Computed values

Q: What does LDA give for bcc Fe (Im-3m)?
A: The bulk modulus B_0 is 256 GPa.
When it is measured, the bulk modulus is 170 GPa (293 K).

Q: What does PBE give for La4N2O3 (Pnnm)?
A: The bulk modulus B_0 is 98 GPa.